r2SCAN with spin–orbit coupling predicts that holes in the valence band of KSb2(PO4)(SO4)2 (space group P-1) (remark: The holes are so heavy that they may hop rather than move in bands, which the calculation assumes) has a S (600 K, doping 1e+18 cm⁻³) of 758 μV K⁻¹, a S (600 K, doping 1e+19 cm⁻³) of 560 μV K⁻¹, a S (600 K, doping 1e+20 cm⁻³) of 361 μV K⁻¹ and a S (600 K, doping 1e+21 cm⁻³) of 160 μV K⁻¹.

HSE06 hybrid DFT predicts that conduction electrons in TmMgGa (space group P-62m) has a S (600 K, doping 1e+18 cm⁻³) of -29 μV K⁻¹, a S (600 K, doping 1e+19 cm⁻³) of -29 μV K⁻¹, a S (600 K, doping 1e+20 cm⁻³) of -30 μV K⁻¹ and a S (600 K, doping 1e+21 cm⁻³) of -32 μV K⁻¹.

HSE06 with spin–orbit coupling gives holes in the valence band of GaAlN2 (space group P3m1) a S (600 K, doping 1e+18 cm⁻³) of 720 μV K⁻¹, a S (600 K, doping 1e+19 cm⁻³) of 522 μV K⁻¹, a S (600 K, doping 1e+20 cm⁻³) of 327 μV K⁻¹ and a S (600 K, doping 1e+21 cm⁻³) of 155 μV K⁻¹.

HSE06 with spin–orbit coupling gives conduction electrons in In2TeS4 (space group I4/m) a S (600 K, doping 1e+18 cm⁻³) of -552 μV K⁻¹, a S (600 K, doping 1e+19 cm⁻³) of -355 μV K⁻¹, a S (600 K, doping 1e+20 cm⁻³) of -170 μV K⁻¹ and a S (600 K, doping 1e+21 cm⁻³) of -46 μV K⁻¹.

HSE06 with spin–orbit coupling gives conduction electrons in Y3MgAlS7 (space group P63) a S (600 K, doping 1e+18 cm⁻³) of -716 μV K⁻¹, a S (600 K, doping 1e+19 cm⁻³) of -518 μV K⁻¹, a S (600 K, doping 1e+20 cm⁻³) of -320 μV K⁻¹ and a S (600 K, doping 1e+21 cm⁻³) of -120 μV K⁻¹.

r2SCAN with spin–orbit coupling predicts that conduction electrons in SrTa4O11 (space group P6322) has a S (600 K, doping 1e+18 cm⁻³) of -706 μV K⁻¹, a S (600 K, doping 1e+19 cm⁻³) of -508 μV K⁻¹, a S (600 K, doping 1e+20 cm⁻³) of -312 μV K⁻¹ and a S (600 K, doping 1e+21 cm⁻³) of -128 μV K⁻¹.

r2SCAN with spin–orbit coupling predicts that holes in the valence band of Bi2ZnTiO6 (bismuth zinc titanate) (space group Cm) has a S (600 K, doping 1e+18 cm⁻³) of 620 μV K⁻¹, a S (600 K, doping 1e+19 cm⁻³) of 421 μV K⁻¹, a S (600 K, doping 1e+20 cm⁻³) of 224 μV K⁻¹ and a S (600 K, doping 1e+21 cm⁻³) of 54 μV K⁻¹.

r2SCAN with spin–orbit coupling gives holes in Sr2ZnAsP (space group Cmc21) a S (600 K, doping 1e+18 cm⁻³) of 526 μV K⁻¹, a S (600 K, doping 1e+19 cm⁻³) of 332 μV K⁻¹, a S (600 K, doping 1e+20 cm⁻³) of 169 μV K⁻¹ and a S (600 K, doping 1e+21 cm⁻³) of 75 μV K⁻¹.

r2SCAN with spin–orbit coupling predicts that conduction electrons in vacancy-ordered double perovskite cesium hexabromoplatinate (space group Fm-3m) has a S (600 K, doping 1e+18 cm⁻³) of -608 μV K⁻¹, a S (600 K, doping 1e+19 cm⁻³) of -410 μV K⁻¹, a S (600 K, doping 1e+20 cm⁻³) of -219 μV K⁻¹ and a S (600 K, doping 1e+21 cm⁻³) of -67 μV K⁻¹.

r2SCAN with spin–orbit coupling predicts that holes in Au2B2SeS3 (space group C2) has a S (600 K, doping 1e+18 cm⁻³) of 576 μV K⁻¹, a S (600 K, doping 1e+19 cm⁻³) of 381 μV K⁻¹, a S (600 K, doping 1e+20 cm⁻³) of 211 μV K⁻¹ and a S (600 K, doping 1e+21 cm⁻³) of 114 μV K⁻¹.

r2SCAN with spin–orbit coupling gives conduction electrons in YRhGe2 (space group Immm) (remark: The undoped crystal's own electrons and holes change the coefficient by 10 μV/K or more up to 10²¹ per cm³ at 300 K, up to 10²¹ at 600 K and up to 10²¹ at 900 K, and the second set's often at heavier doping and lower temperature too. Those values hang on the overlap, and on giving electrons and holes the same relaxation time) a S (600 K, doping 1e+18 cm⁻³) of -5 μV K⁻¹, a S (600 K, doping 1e+19 cm⁻³) of -5 μV K⁻¹, a S (600 K, doping 1e+20 cm⁻³) of -6 μV K⁻¹ and a S (600 K, doping 1e+21 cm⁻³) of -7 μV K⁻¹.

HSE06 with spin–orbit coupling gives holes in Sr2ZnS3 (space group Pnma) a S (600 K, doping 1e+18 cm⁻³) of 663 μV K⁻¹, a S (600 K, doping 1e+19 cm⁻³) of 466 μV K⁻¹, a S (600 K, doping 1e+20 cm⁻³) of 272 μV K⁻¹ and a S (600 K, doping 1e+21 cm⁻³) of 97 μV K⁻¹.